[r2SCAN meta-GGA] SrPt2P (#180): avg. Bader vol. (Sr) = 17.6 Å3, avg. Bader vol. (Pt) = 22.6 Å3, avg. Bader vol. (P) = 16.6 Å3
[r²SCAN+rVV10] SrCaPbCl6 (P42nm): avg. Bader vol. (Sr) = 19.0 Å3, avg. Bader vol. (Ca) = 13.3 Å3, avg. Bader vol. (Pb) = 24.5 Å3, avg. Bader vol. (Cl) = 36.7 Å3
[r²SCAN+rVV10] C13H10Cl2O3S (#2): avg. Bader vol. (C) = 10.3 Å3, avg. Bader vol. (H) = 6.4 Å3, avg. Bader vol. (O) = 17.1 Å3, avg. Bader vol. (S) = 5.8 Å3, avg. Bader vol. (Cl) = 29.9 Å3
[r2SCAN meta-GGA] SrRu2O6 (#193): avg. Bader vol. (Sr) = 18.1 Å3, avg. Bader vol. (Ru) = 10.0 Å3, avg. Bader vol. (O) = 14.4 Å3
[r2SCAN meta-GGA] Sr3Pd4Ga2 (#12): avg. Bader vol. (Sr) = 20.4 Å3, avg. Bader vol. (Pd) = 26.2 Å3, avg. Bader vol. (Ga) = 21.5 Å3
[r²SCAN+rVV10] C8H16N2O2 (#14): avg. Bader vol. (C) = 8.3 Å3, avg. Bader vol. (H) = 6.5 Å3, avg. Bader vol. (O) = 16.1 Å3, avg. Bader vol. (N) = 13.3 Å3
[r2SCAN meta-GGA] ZrCu3 (#59): avg. Bader vol. (Zr) = 13.4 Å3, avg. Bader vol. (Cu) = 14.5 Å3
[r2SCAN meta-GGA] Ta5Ga2Sn (#69): avg. Bader vol. (Ta) = 16.9 Å3, avg. Bader vol. (Ga) = 16.5 Å3, avg. Bader vol. (Sn) = 21.5 Å3
[r2SCAN meta-GGA] HfTi3Ni2 (Cmcm): avg. Bader vol. (Hf) = 18.4 Å3, avg. Bader vol. (Ti) = 13.0 Å3, avg. Bader vol. (Ni) = 17.8 Å3
[r²SCAN+rVV10] RbReH2Cl8 (#2): avg. Bader vol. (Rb) = 28.5 Å3, avg. Bader vol. (Re) = 12.3 Å3, avg. Bader vol. (H) = 3.7 Å3, avg. Bader vol. (Cl) = 30.0 Å3
[r2SCAN meta-GGA] In2Ti3Se6 (#2): avg. Bader vol. (In) = 26.9 Å3, avg. Bader vol. (Ti) = 10.3 Å3, avg. Bader vol. (Se) = 30.0 Å3
[r2SCAN meta-GGA] La3Sc7Pt4 (#12): avg. Bader vol. (La) = 25.7 Å3, avg. Bader vol. (Sc) = 15.0 Å3, avg. Bader vol. (Pt) = 36.9 Å3